RPBE//rev-vdW-DF2 gives the reaction cyclo[CH2CH2CHCHCHCHCHCH]* → cyclo[CH2CHCHCHCHCHCHCH]* + H* on Al/Cu-terminated η2-CuAl(001) (axes b < c < a) a transition-state energy relative to the adsorbed reactant of 1.42 eV and an E_TS relative to the gas-phase reactant of 0.00 eV.
harmonic transition-state theory on optB88-vdW//rev-vdW-DF2 gives the dissociation step N2(a) → 2 N(a) over Ru(10-15) with an adlayer of 8.9 NH per nm² (surface cell area 1.35 nm²) (remark: the same calculation in rev-vdW-DF2 missed its lab check on clean surfaces' barriers; the layer rearranges into a higher form than its reference, and a lower one may exist; the barrier may be too high, as the path starts above the reactants' lowest state) a log10 k_b (s⁻¹ per site, unit coverages) at 300 °C of 5.1.